DFT results

ordered AlP$_{0.5}$As$_{0.25}$Sb$_{0.25}$(010) surface (space group No. 8), 10.1 Å film / PBE+D4 (remark: doubtful: it includes the strain energy of another functional's geometry) / surface energy σ 0.89 J m-2